| compound | space group | method | result |
|---|---|---|---|
| Sr2Pd2Bi | Immm, orthorhombic | r2SCAN+rVV10 | unscreened Drude plasma energy 3.66 eV; minimum unscreened plasma energy over polarizations 0.65 eV; lowest bulk plasmon energy 1.55 eV; width of the transparent window on the high-energy side of the plasmon 0.00 eV; solar absorptance of an opaque sample 51 %; light transmittance τv of a 10 nm layer 28 % |
| W2Ir3B5 | Imm2, orthorhombic | r²SCAN | optical absorption per unit volume of a small spherical particle in water between 400 and 700 nm 11 μm²/μm³; optical absorption per unit volume of a small spherical particle in water between 700 and 1350 nm 4.4 μm²/μm³ |
| Ti4RhIr | C2/m | r²SCAN | average interband contribution to Im(ε) in the 800–2500 nm range 43 |
| Rb3Pd2F7 | I4/mmm, tetragonal | r²SCAN | energy above the convex hull 7 meV/atom; energy of cohesion 3.66 eV per atom; mass density 4.83 g/cc |
| CsSe2IO8 | C2/m, monoclinic | HSE | computed energy band gap 3.55 eV |
| MgIr3 | Imm2 | r²SCAN | real part of the relative permittivity at 633 nm -5.9; imaginary part of the dielectric constant at a wavelength of 633 nm 30 |
| RbCdInF6 | Imma, orthorhombic | HSE | computed energy band gap 5.37 eV |
| cesium 5-azidotetrazolate (CsCN7) | P212121, orthorhombic | r²SCAN | electron band mass 11.00 m₀ |
| PaBr4F | I4/m, tetragonal | r2SCAN+rVV10 | Pa 6d electron count per atom (filled states) 1.8; normalized first moment of the occupied Pa 6d projected density of states about the VBM -2.47 eV; Pa 5f electron count per atom (filled states) 1.6; normalized first moment of the occupied Pa 5f projected density of states about the VBM -1.18 eV; Br 4p electron count per atom (filled states) 5.1; normalized first moment of the occupied Br 4p projected density of states about the VBM -1.24 eV |
| V2MnIr2CuAl2 | P-4m2, tetragonal | r²SCAN | V 3d electron count per atom (filled states) 3.9; centre of gravity of the occupied V 3d states with respect to the Fermi energy -2.39 eV; Mn 3d electron count per atom (filled states) 5.8; centre of gravity of the occupied Mn 3d states with respect to the Fermi energy -2.50 eV; Ir 5d electron count per atom (filled states) 8.0; centre of gravity of the occupied Ir 5d states with respect to the Fermi energy -3.94 eV |
| C14H20CoN18S2 | P-1, triclinic | r2SCAN+rVV10 | H 1s electron count per atom (filled states) 0.7; normalized first moment of the occupied H 1s projected density of states about the VBM -6.49 eV; S 3p electron count per atom (filled states) 4.3; normalized first moment of the occupied S 3p projected density of states about the VBM -2.34 eV |
| NbNiAuZn | P4mm, tetragonal | r²SCAN | bulk modulus B 170 GPa |
| FeSbO2Cl | P1, triclinic | r2SCAN+U+rVV10 | average Bader charge of Fe 1.45 e; average Bader charge of Sb 1.94 e; average Bader charge of O -1.32 e; average Bader charge of Cl -0.75 e |
| TlCaO2Br | P21/m | r2SCAN + SOC | r²SCAN energy gap with spin-orbit interaction 2.00 eV |
| CmSF | P4/nmm, tetragonal | r²SCAN | average Bader volume of Cm 17.3 Å³; average Bader volume of S 23.9 Å³; average Bader volume of F 11.4 Å³ |
| EuBi(PO4)2 | I-4m2, tetragonal | r2SCAN shifted to the HSE06 gap | photon energy hν at the 1 per micron onset of direct absorption 2.85 eV; computed absorption onset energy minus bandgap 0.05 eV; photon energy hν at the 10 per micron onset of direct absorption 3.01 eV; optical absorption coefficient for vertical transitions at a wavelength of 589 nm 0.00 per μm; limiting efficiency of a 0.5-micrometre-thick solar cell based on the direct absorption spectrum 6.2 % |